Calculated properties

PBE+D3(BJ) run on β-Si3N4 (space group P63/m), started as P63/m (remark: doubtful: it includes the strain energy of another functional's geometry) finished: energy relative to the P31c structure = -3.99 meV/atom
PBEsol run on cubic Ge3N4 (space group I-43d) (remark: doubtful: it includes the strain energy of another functional's geometry) finished: energy relative to the P31c structure = 50.85 meV/atom